[r²SCAN ΔSCF on r²SCAN+rVV10 geometries] clean Cu(111) surface, C atom (in C4CoO4; bonded to O and Co; one of 2 alike) of reacted Co2(CO)8 (split into 2 × C4CoO4 (on Cu)), at a coverage of 1.14/nm² (remark: not checked against measurements; other products may be lower): core-level C 1s binding-energy shift (relative to C bonded to O and Co in gaseous Co2(CO)8, a mean over 6 such atoms, after adding the adsorbate-free surface's work function) = -2.22 eV, initial-state part of the C 1s shift (relative to C bonded to O and Co in gaseous Co2(CO)8, a mean over 6 such atoms, after adding the adsorbate-free surface's work function) = -0.14 eV, final-state (screening) part of the C 1s shift (relative to C bonded to O and Co in gaseous Co2(CO)8, a mean over 6 such atoms, after adding the adsorbate-free surface's work function) = -2.08 eV
[r²SCAN ΔSCF on r²SCAN+rVV10 geometries] hydroxyl-covered (0001) face of alpha-Al2O3 bearing 15.3 bridged OH groups per square nanometre, C atom (in C4H10AlO; bonded to 2 H, C and Al) of the adsorbed product of the step O-AlEt2* + H2O2 → O-AlEt(OEt)* + H2O (earlier: AlEt3 monomer binds at O-H and loses Et as C2H6), at a coverage of 0.73/nm² (remark: not checked against measurements; the product may have lower forms): core-level shift (CLS) of C 1s relative to carbon bonded to 2 H, one C and one Al in the free AlEt3 molecule = -1.66 eV, ΔBE_initial(C 1s) vs. C bonded to 2 H, C and Al in gaseous triethylaluminum = -0.93 eV, core-hole screening contribution to the C 1s BE shift, referenced to C bonded to 2 H, C and Al in gaseous Al(C2H5)3 = -0.73 eV
[r²SCAN ΔSCF on r²SCAN+rVV10 geometries] pristine monoclinic HfO2(-111), C atom (bonded to 3 H and C; one of 2 alike) of intact adsorbed AlMe2(OiPr), at a coverage of 0.76/nm² (remark: not checked against measurements): C 1s binding energy minus that of C bonded to 3 H and one C in gaseous AlMe2(OiPr) = -0.37 eV, initial-state part of the C 1s shift (relative to C bonded to 3 H and C in gaseous AlMe2(OiPr)) = 0.71 eV, screening (final-state) part of the C 1s binding-energy shift vs. C bonded to 3 H and C in gas-phase dimethylaluminum isopropoxide = -1.08 eV
[r²SCAN ΔSCF on r²SCAN+rVV10 geometries] silanol-terminated α-quartz SiO2(0001) slab (geminal SiOH: 9.7 nm⁻²), C atom (in C8H25N4Zr; bonded to 3 H and N; one of 8 alike) of reacted Zr(NMe2)4 (turned into C8H25N4Zr (with H from the slab, on O)), at a coverage of 0.70/nm² (remark: not checked against measurements; other products may be lower): C 1s core-level binding-energy shift relative to C bonded to 3 H and N in gaseous Zr(NMe2)4, averaged over 8 such atoms = -0.21 eV, initial-state part of the C 1s shift (relative to C bonded to 3 H and N in gaseous Zr(NMe2)4, a mean over 8 such atoms) = 0.39 eV, final-state effect on the C 1s BE shift relative to C bonded to 3 H and N in gaseous Zr(NMe2)4, an average over 8 such atoms = -0.60 eV
[r²SCAN ΔSCF on r²SCAN+rVV10 geometries] bare β-Ga2O3(010), C atom (in C4H12NSi; bonded to 3 H and Si; one of 2 alike) of reacted SiMe2(NMe2)2 (split into C4H12NSi (on Ga and O) and C2H6N (on Ga)), coverage 0.73 per nm² (remark: not checked against measurements; the surface is metastable, as it has a lower form; other products may be lower): ΔBE(C 1s) relative to C bonded to 3 H and 1 Si in Me2Si(NMe2)2(g) = 0.87 eV, initial-state C 1s CLS (ref.: C bonded to 3 H and Si in gas-phase BDMADMS) = 1.88 eV, core-hole screening component of the C 1s XPS chemical shift (relative to C with 3 H and one Si as bonded neighbors in SiMe2(NMe2)2 vapor) = -1.01 eV
[PBEsol ΔSCF on r²SCAN+rVV10 geometries] 0.25 ML O(hcp)/Ru(0001)-(2×2), C atom (bonded to 3 H and C; 5.1 Å above the adsorbate-free surface's top heavy atom; one of 3 alike) of intact adsorbed Mo(NtBu)2(NMe2)2, at a coverage of 0.57/nm² (remark: not checked against measurements; the hole is probably overscreened in this small cell; a charge-transfer final state, so the main line may lie higher): core-level C 1s binding-energy shift (relative to C bonded to 3 H and C in gaseous Mo(NtBu)2(NMe2)2, after adding the adsorbate-free surface's work function) = 0.69 eV
[HSE06 ΔSCF on r²SCAN+rVV10 geometries] Si0.5Ge0.5(100)-p(2×2) (clean, asymmetric-dimer model), C atom (bonded to 2 C and N) of intact adsorbed aniline, at a coverage of 0.82/nm² (remark: not checked against measurements; one random arrangement of the alloy; less sure, as electrons probably drifted into a level that the hole pulls down): C 1s core-level shift (CLS) referenced to C bonded to N and 2 C atoms in gas-phase PhNH2 = -0.02 eV
[PBEsol ΔSCF on r²SCAN+rVV10 geometries] p(2×2)-O/Ir(111) (0.25 ML, fcc hollow), C atom (bonded to 3 H and N; C-N 1.38 Å; one of 3 alike) of intact adsorbed Al(NMe2)3, at a coverage of 0.98/nm² (remark: not checked against measurements): core-level C 1s binding-energy shift (relative to C bonded to 3 H and N in gaseous Al(NMe2)3, after adding the adsorbate-free surface's work function) = -0.57 eV
[HSE06 ΔSCF on r²SCAN+rVV10 geometries] bare Cu2O(111), C atom (in CH3; bonded to 3 H, and to O of the surface) of reacted AlMe2(OiPr) (split into C4H10AlO (on Cu and O) and CH3 (on O)), coverage 0.81 per nm² (remark: not checked against measurements; another termination may be more stable; the surface is metastable, as it has a lower form; includes a rearrangement of the slab; other products may be lower; less sure, as electrons probably drifted into a level that the hole pulls down): C 1s BE shift from the gas-phase DMAI value for C with bonds to 3 H and Al = 1.85 eV
[RPBE ΔSCF on r²SCAN+rVV10 geometries] bare C54-TiSi2(001), C atom (in C9H17N2Zr; bonded to 3 H and N; one of 4 alike) of reacted ZrCp(NMe2)3 (split into C9H17N2Zr (on Si and Ti) and C2H6N (on Ti)), coverage 0.64 per nm² (remark: not checked against measurements; the thin slab distorts; the surface is metastable, as it has a lower form; other products may be lower): C 1s binding energy plus the adsorbate-free surface's work function, minus the 1s binding energy of C bonded to 3 H and N in gas-phase ZrCp(NMe2)3 = -1.59 eV
[PBEsol ΔSCF on r²SCAN+rVV10 geometries] clean RuAl(110) surface, C atom (bonded to H, 2 C and Ru; C-C 1.42 to 1.43 Å, C-Ru 2.22 Å; one of 3 alike) of intact adsorbed Ru(EtCp)2, at a coverage of 1.00/nm² (remark: not checked against measurements; partly dissociated, with a bond stretched by over 18%; at best metastable, as a reacted form is lower; a charge-transfer final state, so the main line may lie higher): core-level C 1s binding-energy shift (relative to C bonded to H, 2 C and Ru in gaseous Ru(EtCp)2, a mean over 3 such atoms, after adding the adsorbate-free surface's work function) = -0.23 eV
[r²SCAN ΔSCF on r²SCAN+rVV10 geometries] fluorinated ZnO(10-10) (wurtzite) with F at 11.9 per nm², C atom (in CH3; bonded to 3 H, and to Zn of the surface) of reacted GaMe3 (split into C2H6Ga (on F and O) and CH3 (on Zn)), at a coverage of 0.75/nm² (remark: not checked against measurements; the surface is metastable, as it has a lower form; other products may be lower): shift in carbon 1s binding energy from that of carbon bonded to 3 H and Ga in trimethylgallium vapour = 0.32 eV, ΔE_IS(C 1s) vs. C bonded to 3 H and Ga in gaseous GaMe3 = 1.45 eV, final-state (screening) contribution to the C 1s core-level shift relative to C bonded to 3 H and Ga in gaseous GaMe3 = -1.13 eV